First-principles data

| Formula | Symmetry | Case | Functional | Remark | Result |
|---|---|---|---|---|---|
| reaction Ru(Me-amd)2(CO)2* + O* → Ru(Me-amd)(CO)2* + CH3NC(CH3)(O)NCH3* on Ru(10-11) | - | Me-amd: N,N'-dimethylacetamidinate | r2SCAN+rVV10//rev-vdW-DF2 | this method puts whole depositions too far uphill | surface reaction energy ΔE, each adsorbate in its own cell -0.04 eV |
| amorphous Al₂O₃ with 7.2 OH/nm² | - | reaction [C2H3O2]* + WCl5 → Cl* + [C2H3O2]WCl4* at a full inhibitor layer of acetic acid (bound by AcOH + OH* → C2H3O2* + H2O; 5.4 per nm²), less one molecule per cell,, supercell area of 1.11 nm² | r2SCAN+rVV10 | not checked against measurements; from a constrained structure, not a true saddle; one patch of a glass that a learned potential made; the reference layer relaxed to a lower form; the slab has a lower form | transition-state energy relative to the separated reactants 0.19 eV; transition-state energy relative to the adsorbed state 1.82 eV |
| amorphous multicomponent oxide with In, Ga and Zn cations in a mole ratio of 10:1:1 | - | O atom (bonded to 3 In; 1.95 Å from the defect) at interstitial H (charge +1; as a hydroxyl; nearest metals In at 2.5 Å, In at 2.7 Å, Zn at 2.7 Å, In at 2.9 Å and In at 3.1 Å) | r2SCAN | not checked against measurements; a learned potential made the glass; without the cell's charged background, about 0.2 eV higher per unit of positive charge; with the core hole its sign may differ | O 1s XPS binding energy shift (initial-state approximation) referenced to the mean of all O sites in the defect-free film -0.06 eV; O 1s BE shift (initial state only, same atom, defective minus pristine) 0.14 eV |
| electron-attachment-induced SiH loss from gas-phase Si₂H₃ giving SiH₂⁻ | - | parent molecule: disilenyl radical | ωB97M-V//ωB97X-D3(BJ) | not checked against measurements | thermochemical reaction threshold ΔE(0 K) 1.36 eV |
| dicobalt hexacarbonyl tert-butylacetylene adsorbed on fluorinated monoclinic HfO2(-111), with 18.3 F per nm² | - | intact molecule, surface coverage 0.76 nm^-2 | ωB97M-V//r2SCAN+rVV10 | not checked against measurements; the surface is metastable, as it has a lower form; a bond of the surface opens | energy of adsorption, negative when adsorption is favorable -1.01 eV |
| Si–N bond cleavage by F⁻ in the silicon nitride cluster model Si(NH₂)₂(OH)-NH₂ in aqueous solution | - | associative pathway, 3 additional explicit waters, etchant concentration 1 mol/L | LC-ωPBE-D3(BJ)/SMD//B3LYP-D4 | this method missed its lab check; ωB97M-V's Si-N barriers are far below those from measured etch rates | activation free energy at 25 °C (largest rise from the reactants or any earlier minimum) 65.0 kJ/mol; per-bond log10 TST rate (rate in s⁻¹) for 1 M etchant at T = 25 °C 1.4 |
| C | Fd-3m | La on C's site, charge -1, no free-carrier scattering, 1e20 defects/cm³ | r2SCAN + T-matrix and Boltzmann transport | this method missed its lab check on dopants that give free carriers | relative reduction in κph (300 K) 84 %; additional thermal resistivity at room temperature 2.3 m K/kW |
| lone Hf atom on free-standing graphene with a 4-vacancy cluster comprising one C site and its three adjacent sites | - | - | HSE06+rVV10 on r2SCAN+rVV10 geometries | not checked against measurements; leaving the opening costs more | Eb for penetration through the sheet, from the landing site 0.26 eV |
| polar o-phase (Pca21) Hf₀.₅Zr₀.₅O₂ (101) film with 8 layers of metal ions and vacuum on both sides | - | spontaneous polarization along c, Hf/Zr/Hf/Zr plane sequence, 1 NH₂⁻/37 Å² added to the + face, 1 H⁺/37 Å² to the − face | HSE06 on r2SCAN+rVV10 geometries | not checked against measurements; sensitive to the arrangement of H | vacuum level difference between the polar faces (positive minus negative) 0.51 eV; change in ionization potential relative to the bare film (from the bulk VBM, averaged over both surfaces) -0.38 eV |
| CH₃C(CH₃)O on the mixed nitrogen/titanium-terminated TiN (100) surface | - | - | optB88-vdW//rev-vdW-DF2 | the same calculation in rev-vdW-DF2 missed its lab check on binding energies | harmonic Gibbs free energy of adsorption at 10 Pa and 200 °C 0.25 eV; harmonic Gibbs free energy of adsorption at 10 Pa and 300 °C 0.54 eV; harmonic Gibbs free energy of adsorption at 10 Pa and 400 °C 0.83 eV |
| Cu solute at the Σ9(114)[11̄0] STGB in fcc Rh | - | 1 solute atom per 1.23 nm² | PBEsol | only its sign in r2SCAN was checked against measurements; the fracture surfaces are metastable | free-surface minus interface segregation energy per solute atom (Rice-Wang, negative = embrittling), with the most stable site on either fracture surface -0.46 eV |
| otherwise H-covered Si(001)-2×1 | - | band of the antisymmetric stretch of H bonded to two Si (one mode per cell) at the reacting site after the step Cl* + H* → HCl(g) (with both atoms from the first of two neighbouring top atoms that aren't dimerised (SiH-Cl and SiH-H); each site atom also has an outer H), 2.4 nm² cell | rev-vdW-DF2 | the product may have lower forms | wave number (harmonic) 1510 cm^-1 |
| the aqueous cleavage of the Si-N bond of Si(OH)3-NHCH3 (a cluster model of SiCN) by H3PO4 | - | 3 further explicit waters, etchant at 1 mol/L, associative path | B3LYP-D4/C-PCM | this method missed its lab check; ωB97M-V's Si-N barriers are far below those from measured etch rates | Gibbs free energy at 25 °C of the upper point relative to the lower point (points taken from the ωB97M-V barrier) 21.9 kJ/mol |
| amorphous In-Ga-Zn oxide (In:Ga:Zn = 5:1:3) | - | In atom (with a share of the trapped electrons; neighbours O at 2.22, 2.27, 2.29, 2.31 and 2.31 Å; nearest metal Zn at 2.68 Å; 4.77 Å from the defect) at interstitial H (charge -1; as a hydroxyl; nearest metals Zn at 2.4 Å, Zn at 2.4 Å, In at 2.7 Å, In at 2.7 Å and Ga at 2.7 Å) | LAK on r2SCAN geometries | such values missed their lab check, which had only other elements; a learned potential made the glass; it may ionize in a larger cell; metals trap two of the electrons, and in HSE06 such forms are almost never as stable as charge +1 | ¹¹⁵In NMR quadrupolar coupling parameter C_Q 229 MHz; EFG tensor asymmetry 0.81 |
| the reaction Mo(N(CH3)2)3* → Mo(N(CH3)2)2* + N(CH3)2* on Mo(111) | - | - | harmonic transition-state theory on optB88-vdW//rev-vdW-DF2 | the same calculation in rev-vdW-DF2 missed its lab check on barriers | log10 of the forward rate constant in s⁻¹ at 200 °C 12.2; log10 of the forward rate constant in s⁻¹ at 300 °C 12.4; log10 of the forward rate constant in s⁻¹ at 400 °C 12.4; log10 of the site-normalized backward rate constant in s⁻¹ at unit coverages, 300 °C 7.1 |
| B-tantalum pentoxide | - | Na_Ta | r2SCAN with HSE06 band edges | the host's gap is unsure; the carriers probably lie mostly on the host's atoms | acceptor level (0/−1) above Ev 1.68 eV; acceptor level (0/−1) below Ec 3.06 eV |